SCAN gives Y2SbTe2S (space group P-3m1) a density of states within about 0.2 eV of the Fermi level of 0.525 states/eV per atom.